{"compound": "atomic F adsorbed on Ru(0001)", "method": "rev-vdW-DF2", "remark": "this method missed its lab check", "adsorbate binding energy (negative = attractive) [eV]": -4.28, "formation energy ΔE_f with respect to gaseous HF and H2 [eV]": -0.39}
{"compound": "CO/hydroxylated α-Al2O3(0001), bridging OH density 15.3 nm⁻²", "system": "associative (non-dissociative) adsorption at 0.73 nm⁻²", "method": "rev-vdW-DF2//r²SCAN+rVV10", "remark": "not checked against measurements", "electronic adsorption energy ΔE_ads, exothermic negative [eV]": -0.20}
{"compound": "SiMe2(NMe2)2 adsorbed on β-Si3N4(0001) with 6.0 F and 6.0 NH per nm²", "system": "associative (non-dissociative) adsorption at 0.67 nm⁻²", "method": "RPBE-D3//r²SCAN+rVV10", "remark": "not checked against measurements", "electronic adsorption energy ΔE_ads, exothermic negative [eV]": -0.48}
{"compound": "CH3 on clean Si(100)-p(2×2) with buckled dimers", "system": "associative (non-dissociative) adsorption at 0.85 nm⁻²", "method": "rev-vdW-DF2//r²SCAN+rVV10", "remark": "the same calculation in r2SCAN+rVV10 missed its lab check", "electronic adsorption energy ΔE_ads, exothermic negative [eV]": -3.01}
{"compound": "SiMe3(OEt) adsorbed on α-cristobalite SiO2(101) with 2.4 OSiMe3 and 2.4 OH per nm²", "system": "associative (non-dissociative) adsorption at 0.61 nm⁻²", "method": "ωB97M-V//r²SCAN+rVV10", "remark": "not checked against measurements; distant slab atoms move, so it may depend on the cell's size; one of several forms of this termination", "electronic adsorption energy ΔE_ads, exothermic negative [eV]": -0.71}
{"compound": "EtNH2 adsorbed on hydroxylated anatase TiO2(001), with 4.7 terminal OH per nm²", "system": "associative (non-dissociative) adsorption at 0.78 nm⁻²", "method": "rev-vdW-DF2//r²SCAN+rVV10", "remark": "not checked against measurements; the real surface's reconstruction is left out; at best metastable, as a reacted form is lower in r2SCAN+rVV10", "electronic adsorption energy ΔE_ads, exothermic negative [eV]": -0.98}
{"compound": "Hf(NMe2)4 adsorbed on Si0.5Ge0.5(100)-(2×1), with one H on each dimer atom", "system": "associative (non-dissociative) adsorption at 0.82 nm⁻²", "method": "RPBE-D3//r²SCAN+rVV10", "remark": "not checked against measurements; one random arrangement of the alloy", "electronic adsorption energy ΔE_ads, exothermic negative [eV]": -0.64}
{"compound": "SiCl4 adsorbed on Si-terminated tetragonal MoSi2(112) precovered with 3.2 CH per nm²", "system": "cell cross-section 1.24 nm^2", "method": "optB88-vdW//rev-vdW-DF2", "remark": "the same calculation in rev-vdW-DF2 missed its lab check on clean surfaces", "adsorbate binding energy (negative = attractive) [eV]": -0.59, "shift in adsorption energy vs. the clean surface (positive if weaker) [eV]": -0.07}
{"compound": "CoCp(CO)2 adsorbed on Ge(100)-(2×1), with one H on each dimer atom", "system": "associative (non-dissociative) adsorption at 0.78 nm⁻²", "method": "HSE06-D3//r²SCAN+rVV10", "remark": "not checked against measurements", "electronic adsorption energy ΔE_ads, exothermic negative [eV]": -0.54}
{"compound": "F adatom on Si-terminated C54-TiSi2(111) with 8.8 preadsorbed Si atoms per nm²", "system": "cell cross-section 1.36 nm^2", "method": "optB88-vdW//rev-vdW-DF2", "remark": "the same calculation in rev-vdW-DF2 missed its lab check on clean surfaces", "adsorbate binding energy (negative = attractive) [eV]": -5.01, "shift in adsorption energy vs. the clean surface (positive if weaker) [eV]": 0.00}
{"compound": "NH2 adsorbed on chlorinated monoclinic HfO2(-111), with 2.3 terminal Cl and 6.9 bridging Cl per nm²", "system": "coverage 0.76 per nm², intact", "method": "ωB97M-V//r²SCAN+rVV10", "remark": "not checked against measurements", "electronic adsorption energy ΔE_ads, exothermic negative [eV]": -0.73}
{"compound": "benzaldehyde adsorbed on bare Cu2O(111)", "system": "associative (non-dissociative) adsorption at 0.81 nm⁻²", "method": "rev-vdW-DF2//r²SCAN+rVV10", "electronic adsorption energy ΔE_ads, exothermic negative [eV]": -1.24}
{"compound": "Al(dmap)(CH3)2 adsorbed on Al-terminated θ-CuAl2(001) precovered with 10.9 O per nm²", "system": "1.83 nm² cell, dmap: 1-dimethylamino-2-propoxide", "method": "optB88-vdW//rev-vdW-DF2", "remark": "the same calculation in rev-vdW-DF2 missed its lab check on clean surfaces; the surface itself rearranges; the layer rearranges into a lower form than its reference", "adsorbate binding energy (negative = attractive) [eV]": -3.24, "shift in adsorption energy vs. the clean surface (positive if weaker) [eV]": -1.46}
{"compound": "Si(nPr)(OMe)3 adsorbed on TiN(111), with a full layer of O in the places of the next N, and H on one O in three", "system": "coverage 0.62 per nm², intact", "method": "vdW-DF2", "remark": "not checked against measurements; an idealized termination", "electronic adsorption energy ΔE_ads, exothermic negative [eV]": -1.04}
{"compound": "Si2H6 on Si-terminated CoSi2(111) with a preadsorbed CO density of 3.6 × 10¹⁴ cm⁻²", "system": "cell cross-section 1.12 nm^2", "method": "r²SCAN+rVV10//rev-vdW-DF2", "remark": "the same calculation in rev-vdW-DF2 missed its lab check on clean surfaces", "adsorbate binding energy (negative = attractive) [eV]": -0.39, "shift in adsorption energy vs. the clean surface (positive if weaker) [eV]": -0.06}
{"compound": "CH3 on CH3-precovered Mo(110) (precoverage 5.3 nm⁻²)", "system": "cell cross-section 1.12 nm^2", "method": "rev-vdW-DF2", "remark": "this method missed its lab check on clean surfaces", "adsorbate binding energy (negative = attractive) [eV]": -1.93, "shift in adsorption energy vs. the clean surface (positive if weaker) [eV]": 0.75}
{"compound": "CF4 adsorbed on Cu(111)", "method": "rev-vdW-DF2", "remark": "this method missed its lab check", "adsorbate binding energy (negative = attractive) [eV]": -0.13, "ΔE_f (vs. HF(g), CH4(g), H2(g)) [eV]": 2.38}
{"compound": "CH2CO on W(110)", "method": "optB88-vdW//rev-vdW-DF2", "remark": "the same calculation in rev-vdW-DF2 missed its lab check", "adsorbate binding energy (negative = attractive) [eV]": -2.92, "ΔE_f (vs. CH4(g), H2O(g), H2(g)) [eV]": 0.86}
{"compound": "MeOH adsorbed on bare wurtzite ZnO(10-10)", "system": "associative (non-dissociative) adsorption at 0.75 nm⁻²", "method": "HSE06-D3//r²SCAN+rVV10", "electronic adsorption energy ΔE_ads, exothermic negative [eV]": -1.35}
{"compound": "Ir(acac)(CO)2 adsorbed on Ir(111) precovered with 7.4 Si per nm²", "system": "1.61 nm² cell, acac: acetylacetonate", "method": "rev-vdW-DF2", "remark": "this method missed its lab check on clean surfaces", "adsorbate binding energy (negative = attractive) [eV]": -2.05, "shift in adsorption energy vs. the clean surface (positive if weaker) [eV]": 0.94}
{"compound": "Al(CH3CH(CH2)CH3)2(EtCp) adsorbed on Al/Co-terminated CoAl(110)", "method": "optB88-vdW//rev-vdW-DF2", "remark": "the same calculation in rev-vdW-DF2 missed its lab check; the program warned about an electronic state", "adsorbate binding energy (negative = attractive) [eV]": -2.92, "formation energy referenced to solid Al and gas-phase CH4 and H2 [eV]": 8.90}
{"compound": "CoCp2 adsorbed on bare Rh(111)", "system": "associative (non-dissociative) adsorption at 1.01 nm⁻²", "method": "vdW-DF2", "remark": "the same calculation in r2SCAN+rVV10 missed its lab check; the clean slab may have lower forms", "electronic adsorption energy ΔE_ads, exothermic negative [eV]": -1.14}
{"compound": "EtOH adsorbed on hydroxylated monoclinic ZrO2(-111), with 4.5 bridging OH per nm²", "system": "coverage 0.75 per nm², intact", "method": "RPA+rSE@PBEsol//r²SCAN+rVV10", "remark": "not checked against measurements; a bond of the surface opens", "electronic adsorption energy ΔE_ads, exothermic negative [eV]": -1.23}
{"compound": "C2H6 adsorbed on Hf/N-terminated HfN(100)", "method": "optB88-vdW//rev-vdW-DF2", "remark": "the same calculation in rev-vdW-DF2 missed its lab check; the program warned about an electronic state", "adsorbate binding energy (negative = attractive) [eV]": -0.36, "formation energy ΔE_f with respect to gaseous CH4 and H2 [eV]": 0.36}
{"compound": "atomic F adsorbed on Mo/N-terminated β-Mo2N(001)", "method": "RPBE//rev-vdW-DF2", "remark": "the same calculation in rev-vdW-DF2 missed its lab check", "adsorbate binding energy (negative = attractive) [eV]": -4.89, "formation energy ΔE_f with respect to gaseous HF and H2 [eV]": -1.21}
{"compound": "Al(C2H5)Br2 on the mixed aluminum/scandium-terminated Al3Sc (111) surface", "method": "r²SCAN+rVV10//rev-vdW-DF2", "remark": "the same calculation in rev-vdW-DF2 missed its lab check; some starts fell apart, so it may be short-lived", "adsorbate binding energy (negative = attractive) [eV]": -2.11, "E_form using solid Al and HBr, CH4 and H2 gases as references [eV]": -2.78}
{"compound": "HCN adsorbed on Si-terminated NbSi2(10-12)", "method": "RPBE//rev-vdW-DF2", "remark": "the same calculation in rev-vdW-DF2 missed its lab check", "adsorbate binding energy (negative = attractive) [eV]": -1.36, "ΔE_f (vs. CH4(g), NH3(g), H2(g)) [eV]": 1.84}
{"compound": "atomic F adsorbed on 4H-SiC(000-1), with one H on each top C atom", "system": "surface coverage 1.02 /nm²", "method": "ωB97M-V//r²SCAN+rVV10", "remark": "not checked against measurements; a bond of the surface opens", "electronic adsorption energy ΔE_ads, exothermic negative [eV]": -2.65, "binding energy relative to ½ F2 (negative = more stable than ½ F2) [eV]": -1.83}
{"compound": "HBr on freestanding 1L-MoS2", "system": "associative (non-dissociative) adsorption at 0.72 nm⁻²", "method": "ωB97M-V//r²SCAN+rVV10", "remark": "not checked against measurements", "electronic adsorption energy ΔE_ads, exothermic negative [eV]": -0.18}
{"compound": "SiMe3(NMe2) adsorbed on bare AlN(10-10)", "system": "associative (non-dissociative) adsorption at 1.08 nm⁻²", "method": "HSE06-D3//r²SCAN+rVV10", "remark": "not checked against measurements; at best metastable, as a reacted form is lower in r2SCAN+rVV10", "electronic adsorption energy ΔE_ads, exothermic negative [eV]": -2.13}
{"compound": "SiH3(NMe2) adsorbed on bare MgO(100)", "system": "associative (non-dissociative) adsorption at 0.71 nm⁻²", "method": "rev-vdW-DF2//r²SCAN+rVV10", "remark": "not checked against measurements", "electronic adsorption energy ΔE_ads, exothermic negative [eV]": -0.86}
{"compound": "SiH4 on pristine rutile-type GeO2(110)", "system": "associative (non-dissociative) adsorption at 0.93 nm⁻²", "method": "r²SCAN+rVV10", "remark": "not checked against measurements; depends on the slab's thickness; at best metastable, as a reacted form is lower in r2SCAN+rVV10", "electronic adsorption energy ΔE_ads, exothermic negative [eV]": -0.52}